Simulation summary

LDA run on Mg-Ni compound Mg2Ni in Fm-3m finished: density of states within about 0.2 eV of the Fermi level = 0.386 states/eV per atom, mean Fermi velocity = 7.702 10⁵ m/s
r2SCAN run on magnesium tin sulfide Mg2SnS4 in I-42m, (100)-plane biaxial strain: +2.4% finished: volume = 25.8 Å³ per atom
revTPSS run on scandium oxide bromide in C2/m finished: mean electron mass = 2.51 electron masses
BEEF-vdW run on Y-Ta-Rh compound Y2Ta2Rh3 in R-3m finished: volume = 21.0 Å³ per atom
r²SCAN+rVV10 run on Bi2SSeTe in Pm (remark: doubtful: it includes the strain energy of another functional's geometry) finished: energy of formation = -0.40 eV per atom
PBEsol run on Pr2Zr2O5S2 in I4/mmm, at 10 GPa finished: change in volume = -6.546 %
PBEsol+DMFT run on Fe3In4 in C2/m finished: largest lasting moment of a d shell in the paramagnet = 1.777 μB, largest instantaneous moment of a d shell = 2.271 μB
OFR2 run on Mo3PtS7Te in Pm, uniaxial [100] strain of +1.2% finished: calculated band gap = 0.00 eV